Simulation summary

When monoclinic GdSbBr$_{6}$ (C2) is calculated with r²SCAN+rVV10, the average volume per atom is 34.5 A^3/atom. When monoclinic InSbS$_{4}$ (P2/m) is calculated with r²SCAN+rVV10, the average volume per atom is 23.0 A^3/atom.